Simulation summary

4H-SiC(0001) with a full H monolayer on the surface Si atoms, after 6.1 nm⁻² of the H have been replaced by Br, 0.98 nm² cell by r2SCAN+rVV10 (remark: from a provisional projection; on the hexagonally stacked one of this polytype's two terraces) → average Si-C back-bond ICOHP before surface modification (bonds that stay intact, surface Si that receives 1 added Br) -7.02 eV, bond-averaged ICOHP for intact back bonds from surface Si with 1 added Br to neighboring C, after modification -7.11 eV